Computed values

formula	space group	theory	result
Sr2HfGeO6	P4/mmm	DFT (r2SCAN)	nearest neighbours (Ge–O) 1.81 Å; nearest neighbours (Hf–O) 2.01 Å; nearest neighbours (Sr–O) 2.71 Å
YbTiSbO6	P312	DFT (r2SCAN)	nearest neighbours (Ti–O) 1.97 Å; nearest neighbours (Sb–O) 1.98 Å; nearest neighbours (Yb–O) 2.27 Å
tetragonal Sr₂NiSbN	P4/mmm	DFT (r2SCAN)	nearest neighbours (Ni–N) 1.77 Å; nearest neighbours (Sr–N) 2.85 Å; nearest neighbours (Sr–Sb) 3.35 Å
monoclinic Na₈Fe₂O₇	P2₁/c	r2SCAN+U	nearest neighbours (Fe–O) 1.87 Å; nearest neighbours (Na–O) 2.20 Å
monoclinic Cs₂PbUS₄	P2/m	r2SCAN+rVV10	nearest neighbours (U–S) 2.67 Å; nearest neighbours (Pb–S) 2.96 Å; nearest neighbours (Cs–S) 3.39 Å
orthorhombic Rb₂TeSe	Pnma	r2SCAN+rVV10	nearest neighbours (Te–Se) 2.89 Å; nearest neighbours (Rb–Se) 3.37 Å
orthorhombic CsNd₂Ag₃Te₅	Cmcm	r2SCAN+rVV10	nearest neighbours (Ag–Te) 2.78 Å; nearest neighbours (Nd–Te) 3.13 Å; nearest neighbours (Cs–Te) 3.79 Å
monoclinic RuSbPo	P2₁/c	DFT (r2SCAN)	nearest neighbours (Ru–Sb) 2.68 Å; nearest neighbours (Ru–Po) 2.69 Å
orthorhombic K₂InI₃	Immm	r2SCAN+rVV10	nearest neighbours (In–I) 3.48 Å; nearest neighbours (K–I) 3.48 Å
tetragonal MgNi₅Ga₂	I4/mmm	DFT (r2SCAN)	nearest neighbours (Ni–Ga) 2.41 Å; nearest neighbours (Mg–Ni) 2.51 Å; nearest neighbours (Ni–Ni) 2.51 Å
monoclinic V₆O₁₁F	Pm	r2SCAN+U	nearest neighbours (V–O) 1.75 Å; nearest neighbours (V–F) 2.02 Å
tetragonal LaMgSn₆	P4/mmm	DFT (r2SCAN)	nearest neighbours (Sn–Sn) 3.15 Å; nearest neighbours (Mg–Sn) 3.17 Å; nearest neighbours (La–Sn) 3.44 Å
cubic Sc₄RuAl	F4̄3m	DFT (r2SCAN)	nearest neighbours (Sc–Ru) 2.61 Å; nearest neighbours (Al–Al) 2.85 Å; nearest neighbours (Sc–Al) 3.03 Å
cubic Ba₆NpO₈	Fm3̄m	DFT (r2SCAN)	nearest neighbours (Np–O) 2.27 Å; nearest neighbours (Ba–O) 2.73 Å
orthorhombic C₇H₅N₅O₃	Pnma	r2SCAN+rVV10	nearest neighbours (C–H) 1.08 Å; nearest neighbours (O–N) 1.23 Å; nearest neighbours (C–N) 1.29 Å; nearest neighbours (C–O) 1.35 Å
monoclinic Rb₂WBr₄Cl₂	C2/m	r2SCAN+U+rVV10	nearest neighbours (W–Cl) 2.37 Å; nearest neighbours (W–Br) 2.57 Å; nearest neighbours (Rb–Cl) 3.40 Å
CaCu2In	Pnma	DFT (r2SCAN)	nearest neighbours (Cu–Cu) 2.45 Å; nearest neighbours (Cu–In) 2.59 Å; nearest neighbours (Ca–Cu) 3.09 Å
orthorhombic Y₆Rh₅Ag	Immm	DFT (r2SCAN)	nearest neighbours (Y–Rh) 2.94 Å; nearest neighbours (Y–Ag) 3.02 Å
CdTiO3	Pmc21	DFT (r2SCAN)	nearest neighbours (Ti–O) 1.89 Å; nearest neighbours (Cd–O) 2.23 Å
Au8GaAl2	C2/m	DFT (r2SCAN)	nearest neighbours (Au–Ga) 2.56 Å; nearest neighbours (Au–Al) 2.57 Å
monoclinic AcCuIO₆	C2	DFT (r2SCAN)	nearest neighbours (I–O) 1.87 Å; nearest neighbours (Cu–O) 1.94 Å; nearest neighbours (Ac–O) 2.51 Å
tetragonal Ni₆SiTe₂	I4mm	DFT (r2SCAN)	nearest neighbours (Ni–Ni) 2.41 Å; nearest neighbours (Ni–Si) 2.41 Å; nearest neighbours (Ni–Te) 2.49 Å
monoclinic CsRb(NH₂)₂	Pm	r2SCAN+rVV10	nearest neighbours (N–H) 1.02 Å; nearest neighbours (Cs–N) 3.02 Å; nearest neighbours (Rb–N) 3.10 Å
tetragonal SrCa₂B₁₈	P4/mmm	DFT (r2SCAN)	nearest neighbours (B–B) 1.67 Å; nearest neighbours (Ca–B) 3.05 Å; nearest neighbours (Sr–B) 3.06 Å